Q: What does DFT-r2SCAN give for the (101) face of BaSm$_{2}$PtO$_{5}$ (#127) (outermost layer Sm, subsurface 2 O, from the bulk band edges) (remark: 4f levels left out)?
A: The ionization potential is 4.2 eV.

Q: What does r2SCAN+U give for the (110) face of Ba$_{2}$ZrVO$_{6}$ (#139) (outermost layer ZrVO$_{4}$, subsurface Ba$_{2}$O$_{2}$, from the bulk band edges)?
A: The ionization potential is 5.2 eV.

Task: estimate the DFT-r2SCAN result for the (001) surface of Y2Zr8O19 (P-4m2) (ending in O over Zr, O, O and Y, from the bulk band edges).
Answer: ionization potential 7.8 eV

Task: estimate the DFT-HSE06 result for the (010) face of La$_{2}$MgZnSe$_{5}$ (#36) (outermost layer Se, subsurface Mg, from the bulk band edges).
Answer: ionization potential 5.8 eV

Q: What does DFT-r2SCAN give for the (001) face of YbHCl (#129) (outermost layer Cl, subsurface Yb, from the bulk band edges)?
A: The ionization potential is 3.1 eV.

Q: What does DFT-HSE06 give for the (112) surface of Ba5Sb3F (I4/mcm) (ending in half a plane of Ba2F2 over Ba, from the bulk band edges)?
A: The ionization potential is 2.4 eV.

Q: What does DFT-r2SCAN give for the (010) face of Bi$_{4}$FeS$_{7}$ (#12) (outermost layer Bi$_{4}$FeS$_{7}$, subsurface Bi$_{4}$FeS$_{7}$, from the bulk band edges)?
A: The ionization potential is 4.8 eV.

Task: estimate the r2SCAN+U result for the (11-20) surface of CrF3 (R-3c) (ending in 2 F over F, from the bulk band edges).
Answer: ionization potential 9.0 eV

Task: estimate the DFT-HSE06 result for the (101) face of Cu$_{4}$TiSe$_{4}$ (#121) (outermost layer a half layer of Cu, subsurface Se, Cu, Se and CuTi, from the bulk band edges).
Answer: ionization potential 5.3 eV

Task: estimate the DFT-HSE06 result for the (0001) face of GeSb$_{4}$Te$_{6}$S (#164) (outermost layer Te, subsurface Sb and S, from the bulk band edges).
Answer: ionization potential 4.7 eV

Q: What does DFT-r2SCAN give for the (001) surface of IrGa3 (P42/mnm) (ending in Ga over half a plane of Ga and IrGa, from the bulk band edges)?
A: The ionization potential is 4.3 eV.

Task: estimate the DFT-r2SCAN result for the (111) face of Ca$_{6}$NbO$_{8}$ (#225) (outermost layer a half layer of Ca, subsurface O, from the bulk band edges).
Answer: ionization potential 2.9 eV

Q: What does r2SCAN+U give for the (11$\bar{1}$) face of Sr$_{4}$MoO$_{6}$ (#15) (outermost layer Sr$_{2}$O$_{2}$, subsurface Sr, from the bulk band edges)?
A: The ionization potential is 2.4 eV.

Q: What does DFT-r2SCAN give for the (001) surface of AlVO4 (C2/m) (ending in 2 O over Al, from the bulk band edges)?
A: The ionization potential is 7.6 eV.

Q: What does DFT-HSE06 give for the (001) face of KVO$_{2}$(SO$_{4}$)·3H$_{2}$O (#4) (outermost layer OH, subsurface O, from the bulk band edges)?
A: The ionization potential is 8.5 eV.

Q: What does DFT-HSE06 give for the (10$\bar{1}$0) face of LaGeBO$_{5}$ stillwellite (#144) (outermost layer O, subsurface O, LaGe and O, from the bulk band edges)?
A: The ionization potential is 8.4 eV.